DFT results

FeIr$_7$ (Fm$\bar{3}$m, cubic)
functional: r2SCAN
lead of the lowest order, collinear or not, over parallel spins: 117 meV per magnetic atom

CaZrGeO$_5$ (P$\bar{1}$, triclinic)
functional: HSE06
volume: 13.3 Å³/atom

ZnBeO$_2$(110) surface (Pna2$_1$, orthorhombic)
functional: r2SCAN+rVV10
surface energy: 1.55 J/m2

Zr10Sn3Bi3 (P-62m)
functional: r2SCAN
ratio of the second-greatest to the greatest of the three principal plasma energies: 0.37
share of sunlight that a flat surface absorbs: 48 %
transmittance of daylight through a film 200 nm thick: 0.00 %
plasmonic quality −ε1/ε2 at 555 nm: 0.00
reflectance at 555 nm: 50 %
contrast of the reflectance between polarisations at 555 nm: 3 points

MnVO$_4$ (Imma, orthorhombic)
functional: r2SCAN+U
highest vibration at Γ, without the longitudinal shift: 885 cm⁻¹
share of the strongest infrared line in the strength of all: 21 %
strength of the strongest infrared line: 1660 km/mol per formula unit
strength per volume of all the infrared lines: 124.73 km/mol per Å³

CaMn2O4 (Fddd)
functional: r2SCAN+U
shear modulus: 46 GPa
Young's modulus: 121 GPa

Ni7PtSi8 (P-1), (011) surface, no spin
functional: r2SCAN
surface energy: 1.82 J/m2

Ag$_8$Se (I4/mmm, tetragonal)
functional: r2SCAN+rVV10
shear modulus: 26 GPa
Young's modulus: 73 GPa

BeCdSn$_2$As$_4$(103) surface (I$\bar{4}$, tetragonal)
functional: r2SCAN
surface energy: 0.71 J/m2

Sc$_5$O(11$\bar{1}$) surface (C2/c, monoclinic)
functional: r2SCAN
work function: 3.29 eV

BaMg$_5$As$_4$ (P$\bar{3}$m1, trigonal)
functional: r2SCAN+rVV10
lattice thermal conductivity along a at 300 K by the Boltzmann equation in r2SCAN: 1.73 W/(m K)
lattice thermal conductivity along b at 300 K by the Boltzmann equation in r2SCAN: 1.73 W/(m K)
lattice thermal conductivity along c at 300 K by the Boltzmann equation in r2SCAN: 1.67 W/(m K)
free path beyond which half of the heat is carried at 300 K by the Boltzmann equation in r2SCAN: 8.0 nm
mean lattice thermal conductivity with one isotope of each element at 300 K by the Boltzmann equation in r2SCAN: 1.73 W/(m K)
share of the heat-carrying phonons' scattering that is by four-phonon collisions at 300 K by the Boltzmann equation in r2SCAN: 14.6 %

SmAuSn (P63mc)
functional: r2SCAN
density: 10.60 g/cm³
energy above competing phases: 34 meV/atom
states at Fermi level: 0.13 per eV per atom